DFT results

With DFT-PBEsol, we obtain for orthorhombic BaSrZr2O6 (Pmm2) (biaxially strained by -0.75% in the (001) plane) an electron effective mass m* of 0.52 m_e. Calculations on monoclinic GeSi5 (Pm) (strained +1.2% in shear between [010] and [001]) with GFN1-xTB (tight binding) (remark: doubtful: the gap is so narrow that the bands may be inverted) yield an electron effective mass m* of 0.34 m_e. Calculations on orthorhombic Sr2BiTaO6 (Amm2) with r2SCAN+rVV10 yield an electron effective mass m* of 0.87 m_e. With DFT-PBE, we obtain for tetragonal niobyl arsenate (NbAsO5) (P4/nmm) (uniaxially strained by +1% along [110]) an electron effective mass m* of 0.49 m_e. With GFN1-xTB (tight binding), we obtain for orthorhombic HfTi3O8 (C222) (uniaxially strained by +1.2% along [010]) (remark: doubtful) an electron effective mass m* of 1.20 m_e. Calculations on Al2PAs (R3m) with r2SCAN+D3(BJ) yield an electron effective mass m* of 0.32 m_e. With DFT (LDA), we obtain for orthorhombic YScAl2N4 (Pmm2) (biaxially strained by -2% in the (001) plane) (remark: doubtful) an electron effective mass m* of 0.33 m_e. With DFT (r2SCAN), we obtain for rhombohedral ZnTlGaO4 (R3m) an electron effective mass m* of 0.17 m_e.